Computed values

r2SCAN on HSE06 geometries gives a Ca–Zr defect pair (Ca_Ga–Zr_Ga) in monoclinic gallium oxide (charge +1, spin 1/2, on the Ga site with 6 O at a mean 2.00 Å and the Ga site with 6 O at a mean 2.00 Å, about C1 symmetry, nucleus: O with 3 Ga at 1.86 to 1.95 Å, 2.74 Å from the atom with the most spin) (remark: in a test radical the isotropic part was over 25% off the all-electron value) a ¹⁷O isotropic hyperfine coupling constant of -10.5 MHz and a ¹⁷O dipolar hyperfine coupling T (A∥ = a_iso + 2T) of -10.7 MHz.
BEEF-vdW on rev-vdW-DF2 geometries gives an ordered monolayer of the carboxylic acid C7H5F9O2 (R-COOH → RCOO* + ½ H2, R = 1H,1H,2H,2H-perfluorohexyl) on clean Al(111) (areal density 2.42 nm⁻², 1-molecule supercell) (remark: not checked against measurements) a Φ_bare of 4.27 eV.
r2SCAN+rVV10 predicts that the band of the Mo-O stretch of O bonded to Mo (the lower in wavenumber of 2 such; one mode per cell) at the reacting site after the step S-H* + MoO2Cl2 → S-MoO2Cl* + HCl on zinc-blende ZnS(110) slab bearing two intact H₂S, one SH and one H for every three surface Zn atoms (1.2 nm² supercell) (remark: the product may have lower forms) has a harmonic frequency of 940 cm-1 and a harmonic wavenumber after deuteration (H → D) of 940 cm-1.
LAK on r2SCAN geometries gives a Ga atom (with a share of the trapped electrons; neighbours O at 1.91, 1.93 and 1.98 Å; nearest metal Zn at 2.46 Å; 1.99 Å from the defect) at an O vacancy holding one H (charge -1; as H on metal; the missing O was bonded to 1 In, 2 Ga and 1 Zn; nearest metals Zn at 1.6 Å, Ga at 2.0 Å, Ga at 2.1 Å, In at 2.5 Å and Ga at 2.9 Å) in amorphous 2:3:1 indium-gallium-zinc oxide (remark: such values missed their lab check; a learned potential made the glass; it may ionize in a larger cell; metals trap two of the electrons, and in HSE06 such forms are almost never as stable as charge +1) a ⁷¹Ga QCC (C_Q) of -28.4 MHz and an electric field gradient asymmetry parameter of 0.36.